Formula; Symmetry; Case; Theory; Remark; Result
gas-phase dissociative ionization e⁻ + O2 → O⁺ + O + 2 e⁻; -; parent molecule: oxygen; ωB97M-V//ωB97X-D3(BJ); "not checked against measurements; unsure, as CCSD(T) disagrees"; E_th (thermochemical, 0 K) 19.00 eV
gas-phase dissociation BMe(NEtMe) → BMe + NEtMe; -; -; B2GP-PLYP-D3(BJ)//ωB97X-D3(BJ); not checked against measurements; bond cleavage energy at 0 K 4.19 eV
monoclinic hafnium(IV) oxide; -; Mo interstitial defect, charge +2, spin 1, about Ci symmetry, nucleus: Mo with 6 O at 2.05 to 2.37 Å and 2 Hf at 2.56 Å, part of the defect and with the most spin; r2SCAN on HSE06 geometries; "transition-metal guests' couplings missed their lab check; the ground state is unsure; the orbital term is left out, and may be large"; "isotropic ⁹⁵Mo hyperfine coupling a 65.2 MHz; axial ⁹⁵Mo hyperfine coupling b (A∥ = a + 2b) 11.3 MHz"
gas-phase dissociation RuCp⁻ → Ru⁻ + Cp; -; -; ωB97M-V//ωB97X-D3(BJ); "not checked against measurements; a ground state's spin is unsure; an atom's spin-orbit lowering may be too small"; dissociation energy at 0 K 2.86 eV
wurtzite AlN with 8.33% Li and 8.33% P on the cation sublattice; -; stress-free, one quasi-random Al40Li4P4N48 cell, single domain; HSE06; the same calculation in r2SCAN+rVV10 missed its lab check; "piezoelectric tensor component d33 6.0 pm/V; piezoelectric tensor component d31 -2.4 pm/V; piezoelectric tensor component d15 -2.5 pm/V; effective thin-film piezoelectric constant d33,f, clamped in plane, along c 4.31 pm/V"
pristine CaO(100) surface; -; reaction Ca(Me2amd)* + H(Me2amd)(g) → Ca(Me2amd)2* + H* (on O) (Me2amd = N,N'-dimethylacetamidinate) at a top Ca atom (originally bonded to 5 O), 1.37 nm² cell; HSE06-D3(BJ)//r2SCAN+rVV10; "not checked against measurements; a state may be metastable"; reaction energy of ligand uptake -1.31 eV
single gas-phase pair of neutral N and Xe atoms; -; lowest electronic state found, relative to the separate atoms; scalar-relativistic Hartree-Fock; not checked against measurements; "interaction potential at an internuclear distance of 1.1 Å 50.51 eV; interaction potential at an internuclear distance of 1.2 Å 32.57 eV; interaction potential at an internuclear distance of 1.3 Å 21.36 eV; interaction potential at an internuclear distance of 1.4 Å 14.45 eV; interaction potential at an internuclear distance of 1.5 Å 10.22 eV; interaction potential at an internuclear distance of 1.6 Å 7.679 eV"
In-Ga-Zn oxide (amorphous, 3:1:1 metal atomic ratio); -; "In atom (bonded to 4 O and 1 H; to 5 O without the defect; 1.79 Å from the defect) at an O vacancy holding two H (charge 0; as two H on metals; the missing O was bonded to 2 In and 2 Zn; nearest metals Zn at 1.9 Å, In at 2.2 Å, Zn at 2.5 Å, In at 2.5 Å and Zn at 3.0 Å)"; HSE06 on r2SCAN geometries; "such values missed their lab check, which had only other elements; a learned potential made the glass"; ¹¹⁵In NMR quadrupolar coupling parameter C_Q 310 MHz
pristine TiN(100); -; "surface Ti atom (bonded to 5 N, and to N of the adsorbate; level with the adsorbate-free surface's top heavy atom; one of 3 alike) beside intact adsorbed ZrCp(NMe2)3, coverage 0.86 per nm²"; r2SCAN ΔSCF on r2SCAN+rVV10 geometries; "its lab check passed, but had no case like this; its calibration, in a metal, may not carry over"; Ti 2p3/2 XPS peak position on a Fermi-referenced binding-energy scale calibrated with one measured line 454.93 eV
bare α-Al2O3(1-102); -; recoil ejection of Al from the surface, kick along the outward normal to the Al atom, which has 5 Al-O bonds to the surface and lies 0.41 Å below the highest atom, 1.22 nm² cell at 0 K; r2SCAN+rVV10 on r2SCAN geometries; not checked against measurements; single-point removal energy of neutral Al with no geometry optimization 16.04 eV
ZrSiO4; I41/amd; interstitial Cu; HSE06; -; "nearest-neighbour distance d_NN of Cu (neighbour: O), charge +3 1.89 Å; nearest-neighbour distance d_NN of Cu (neighbour: O), charge +2 1.85 Å; nearest-neighbour distance d_NN of Cu (neighbour: O), charge +1 1.95 Å; nearest-neighbour distance d_NN of Cu (neighbour: O), charge -1 2.09 Å"
aqueous cleavage of the Hf-N bond of Hf(NH2)3-NHHf(NH2)3 (a cluster model of a nitrogen-rich nitride of Hf) by OH⁻; -; 3 further explicit waters, etchant at 1 mol/L, hydrolysis; ωB97M-V/SMD//B3LYP-D4; "this method missed its lab check; includes the metal's uptake of water; the metal may hold too few waters; forms with a further bridge, which can be much lower, were left out"; "ΔE_elec of the reactant complex vs. separated reactants -389.4 kJ/mol; relative electronic energy of the Hf–N cleavage transition state (separated reactants as zero) -338.4 kJ/mol; electronic energy of the product complex relative to the isolated reactants -405.5 kJ/mol"
the reaction SiFI2* → SiI2* + F* on Ru/Si-terminated CsCl-type RuSi(110); -; -; rev-vdW-DF2; -; "length of the breaking F-Si bond in the transition state 2.60 Å; imaginary frequency of the transition state (magnitude, rigid slab) 18 cm^-1; net charge on the adsorbate at the saddle point (Bader partitioning) -0.47 e; ZPE correction to E_a,fwd -0.02 eV"
C at the Σ17 (410)[001] symmetric tilt grain boundary in fcc Cu; -; 1.26 solute atoms per nm²; RPBE; the same calculation in r2SCAN missed its lab check; min. E_seg, E(most stable segregation site) − E(most stable site in bulk Cu) -0.75 eV
the product complex of the gas-phase ligand exchange RhCl3 + AlH(CH3)2 → RhHCl2 + Al(CH3)2Cl; -; singlet; PW6B95-D3(BJ)//ωB97X-D3(BJ); "not checked against measurements; a ground state's spin is unsure"; enthalpy relative to the separated reactants at 298 K -408.2 kJ/mol
atomic F adsorbed on 4H-SiC(000-1), with one H on each top C atom; -; coverage 1.02 per nm²; r2SCAN+rVV10; a bond of the surface opens; "Bader net charge on the adsorbed molecule or its fragments -0.89 e; vacuum level shift ΔE_vac due to adsorption 0.59 eV; absolute net spin population of the adsorbate from Hirshfeld analysis 0.00 μB"
cleavage of the Mo–O bond by aqueous H2PO4⁻ in the MoO2(OH)-OMoO2OH cluster model of MoO3; -; 3 further explicit waters, etchant at 1 mol/L, a path on which the metal first binds the new group; PBE0-D3(BJ)/SMD//B3LYP-D4; "this method missed its lab check; the change with temperature is unreliable; the vibrations don't confirm a saddle; the metal has fewer neighbors than in many solids, so may react far more easily than its film; the metal may hold too few waters; ωB97M-V's barriers on metals are below measured ones; forms with a further bridge, which can be much lower, were left out"; "base-10 logarithm of the per-bond Eyring rate in s⁻¹ at 80 °C and an etchant concentration of 1 mol L⁻¹ 8.7; base-10 logarithm of the per-bond Eyring rate in s⁻¹ at 160 °C and an etchant concentration of 1 mol L⁻¹ 9.4"
non-crystalline SiO2 with 4.1 surface OH groups per square nanometer; -; "triethylaluminium adsorbed on a full inhibitor layer of (dimethylamino)trimethylsilane (bound by SiMe3(NMe2) + H* → SiC3H9* + C2H7N; 2.8 per nm²), 1.45 nm² cell"; transition-state theory on rev-vdW-DF2//r2SCAN+rVV10; "not checked against measurements; one patch of a glass that a learned potential made; the slab has a lower form; with estimated vibrations"; "k_B T² d ln k_des/dT for molecular desorption at 250 °C 0.47 eV; common logarithm of k_des in s⁻¹ for the molecularly adsorbed species leaving intact at 150 °C 11.8; common logarithm of k_des in s⁻¹ for the molecularly adsorbed species leaving intact at 250 °C 13.0"
SiGe (F-43m) with B on 1.56% of the Si sites (3.7×10²⁰ cm⁻³); -; ordered alloy, periodic array of neutral dopants, at the undoped r2SCAN lattice, no spin-orbit coupling; r2SCAN; not checked against measurements; "band velocity at E_F normalised to the undoped value after correction for band folding by the dopant array 1; unfolded spectral weight at the Fermi wave vector k_F 99 %; proportion of the band's wavefunction weight on B sites at E = E_F 1.0 %; projected weight of the undoped band on the atom to be replaced, at the Fermi surface 0.6 %"
reaction cyclo[CH(SiI2)CHCHCHCH]* → cyclo[CH(SiI)CHCHCHCH]* + I* on Si-terminated hexagonal MoSi2(10-11); -; -; harmonic transition-state theory on optB88-vdW//rev-vdW-DF2; "the same calculation in rev-vdW-DF2 missed its lab check on barriers; the surface itself rearranges; no saddle, as the path falls straight to the products"; "base-10 logarithm of the forward reaction rate constant in s⁻¹ at 200 °C 6.7; base-10 logarithm of the forward reaction rate constant in s⁻¹ at 300 °C 7.6; base-10 logarithm of the forward reaction rate constant in s⁻¹ at 400 °C 8.1; log10 k_b (s⁻¹ per site, unit coverages) at 300 °C -1.4"
AsCu2; P4/nmm; -; r2SCAN + Boltzmann transport; this method missed its lab check; "a-axis phonon-limited resistivity at 295 K 12.3 uOhm cm; ρ_c(295 K), phonon-limited 16.7 uOhm cm; ρ_ph,avg at 295 K (average over directions) 13.5 uOhm cm"
gaseous InMe2(OtBu); -; name: (tert-butoxo)dimethylindium; ωB97X-D3(BJ); -; "q_Hirshfeld(In) 0.64 e; q_Hirshfeld per Me ligand -0.16 e; OtBu Hirshfeld charge -0.31 e"
In-Ga-Zn oxide (amorphous, 4:1:1 metal atomic ratio); -; "In atom (bonded to 5 O; 3.73 Å from the defect) at interstitial H (charge -1; as H on metal; nearest metals Zn at 1.6 Å, In at 1.8 Å, In at 3.0 Å, Ga at 3.2 Å and In at 3.2 Å)"; r2SCAN; "not checked against measurements; a learned potential made the glass; usually not the lowest form at this charge; without the cell's charged background, about 0.2 eV higher per unit of positive charge; with the core hole its sign may differ"; "In 1s binding energy shift in the initial-state approximation, relative to the In mean in the pristine film 0.12 eV; initial-state contribution to the In 1s binding energy shift, referenced to the same atom with no defect present 0.04 eV"
polar orthorhombic ZrO2 (space group 29) with cation-site Y at 6.25% and compensating O vacancies on 1.56% of the O sublattice; -; (111) film at -2% biaxial strain, one quasi-random Zr30Y2O63 cell, uniform polarization reversal with the polar and spacer layers swapping roles; r2SCAN+rVV10; "this method missed its lab check; real films switch at far lower fields"; "E_c,int from the path's maximum slope, forward direction 8.2 MV/cm; E_c,int from the path's maximum slope, backward direction 5.4 MV/cm"
Cu2O; Pn-3m; interstitial Li; HSE06; "a lower state may be missing; spin-orbit coupling matters here, and is left out; a less sure level; may be too deep; the carriers may be the host's own; this method missed its lab check"; "(1+/0) defect level above the top of the valence band 1.66 eV; (1+/0) defect level below the bottom of the conduction band 0.37 eV"
N-substituted 4H-SiC (P63mc, dopant concentration 7.6×10²⁰ cm⁻³, 1.56% of C positions); -; periodic array of neutral dopants, site beside 4 Si (quasi-cubic), at the undoped r2SCAN lattice, site symmetry 3m, no spin-orbit coupling; r2SCAN; "the same calculation in HSE06 missed its lab check; another form is close in energy, and other methods may prefer it; the Fermi level is uncertain"; E_F − E_V 2.838 eV
the aqueous cleavage of the Si-N bond of Si(OH)3-NHSiH3 (a cluster model of silicon nitride) by OH⁻; -; 3 further explicit waters, etchant at 1 mol/L, associative path; r2SCAN-D4/SMD//B3LYP-D4; this method missed its lab check; "complexation free energy at 25 °C (reactant complex minus separated reactants) -16.8 kJ/mol; activation free energy from the separated reactants to the first transition state (Si–O bond formation) at 25 °C 33.4 kJ/mol; ΔG of the first intermediate (adduct) vs. separated reactants at 25 °C 11.7 kJ/mol; Gibbs free energy of the second transition state (H transfer) relative to the separated reactants at 25 °C 35.6 kJ/mol; second-intermediate free energy referenced to the free reactants (adduct, 25 °C) 27.7 kJ/mol; ΔG(separated reactants → Si-N cleavage TS3) at 25 °C 25.6 kJ/mol"
interstitial O2 in a-InGaZnO with In:Ga:Zn = 2:1:2; -; at a site beside a void where it rests at charge 0 as a triplet O2 molecule, with O bonded to Zn at 2.45 Å, and O bonded to no metal; HISS; "a learned potential made the glass; not checked against measurements, and a related check on crystals missed; one site in one model"; (1-/2-) defect level below the bottom of the conduction band 0.65 eV
low-density non-crystalline InGaZnO4 (mass density 5.24 g/cm³); -; "In atom (neighbours O at 2.02, 2.07, 2.11, 2.13 and 2.39 Å; nearest metal Ga at 3.01 Å; 4.32 Å from the defect) at an O vacancy (charge +1; the missing O was bonded to 1 In, 1 Ga and 1 Zn; nearest metals Ga at 1.7 Å, In at 2.2 Å, Zn at 3.0 Å, Zn at 3.4 Å and Zn at 3.8 Å)"; HSE06 on r2SCAN geometries; "a learned potential made the glass; this form is never the stable one in HSE06"; "s-channel spin population in the atom's projector augmented-wave sphere 0.001 electrons; p-projected spin density integrated over the atomic PAW sphere 0.000 electrons; l = 2 spin population in the atom's PAW augmentation sphere 0.000 electrons"
elementary step CH2CCCHCHCH* + O* → CH2CCCHCHC* + OH* on Rh(211); -; -; optB88-vdW//rev-vdW-DF2; not checked against measurements; reaction energy with each species adsorbed separately -0.38 eV
MoOCl4 adsorbed on Si(100)-(2×1), with one OH and one H on each dimer, and every OH on the same side of the row; -; coverage 0.85 per nm², reacted: split into MoCl4 (on O) and O (on Si), 1 Mo-O bond opened; RPBE-D3//r2SCAN+rVV10; "not checked against measurements; other products may be lower"; reactive chemisorption energy, gas-phase reference (negative = exothermic) -2.16 eV
gas-phase ion-pair formation e⁻ + CuH(acac) → Cu(acac)⁺ + H⁻ + e⁻; -; acac: acetylacetonato; ωB97M-V//ωB97X-D3(BJ); not checked against measurements; E_th (thermochemical, 0 K) 8.84 eV